We ran r2SCAN on CuLiSrO2 (No. 74) (superlattice, 1/1 stacking) and found that its hole conductivity effective mass (directional harmonic mean) is 0.855 mₑ. When ordered TlKSe0.5S0.5 (No. 14) (superlattice, 2/2 stacking) is calculated with r2SCAN, the hole conductivity effective mass (directional harmonic mean) is 1.653 mₑ. We ran r2SCAN on Pb2CdSe3 (Immm) and found that its hole conductivity effective mass (directional harmonic mean) is 0.256 mₑ. We ran r2SCAN on SnFeNbLi (No. 216) and found that its hole conductivity effective mass (directional harmonic mean) is 0.862 mₑ. When ZnSiAsP (No. 81) (superlattice, 2/2 stacking) is calculated with r2SCAN, the hole conductivity effective mass (directional harmonic mean) is 0.270 mₑ. When 4H-SnSe2 (P63mc) is calculated with GLLB-SC, the hole conductivity effective mass (directional harmonic mean) is 0.500 mₑ. When ordered Mg0.5Zn0.5CN2 (No. 166) (superlattice, 2/2 stacking) is calculated with PBEsol, the hole conductivity effective mass (directional harmonic mean) is 1.617 mₑ. When ordered KAl0.5In0.5Sb (No. 8) (superlattice, 1/1 stacking) is calculated with PBEsol, the hole conductivity effective mass (directional harmonic mean) is 0.453 mₑ. When HgAuCsTeSe (No. 39) (superlattice, 1/1 stacking) is calculated with r2SCAN, the hole conductivity effective mass (directional harmonic mean) is 0.598 mₑ. We ran mTASK on Ru2P2SeS (P-1) (4 + 4 superlattice) and found that its hole conductivity effective mass (directional harmonic mean) is 0.582 mₑ. We ran LDA on InScK2O4 (No. 187) (superlattice, 2/2 stacking) and found that its hole conductivity effective mass (directional harmonic mean) is 1.219 mₑ. When TiGeO4 (No. 4) (superlattice, 2/2 stacking) is calculated with HSE06 (remark: doubtful), the hole conductivity effective mass (directional harmonic mean) is 2.274 mₑ. When ordered CuAl0.5Ga0.5O2 (No. 187) (superlattice, 2/2 stacking) is calculated with PBEsol (remark: doubtful: two programs disagree under PBEsol), the hole conductivity effective mass (directional harmonic mean) is 1.717 mₑ. When copper indium telluride (No. 31) is calculated with HSE06, the hole conductivity effective mass (directional harmonic mean) is 0.401 mₑ. When CuInTe2 (chalcopyrite, I-42d) is measured, the hole mass is 0.158 m_e (split-off, optical). We ran N12 on NbGaBa2O6 (No. 225) (remark: doubtful) and found that its hole conductivity effective mass (directional harmonic mean) is 1.372 mₑ. We ran r2SCAN on ordered Cs0.5Rb0.5HTe (No. 11) (superlattice, 2/2 stacking) and found that its hole conductivity effective mass (directional harmonic mean) is 0.856 mₑ.